{"compound": "monoclinic CdHgSe2", "space_group": "Cm, #8", "method": "r2SCAN", "average volume per atom [Å3/atom]": 29.2}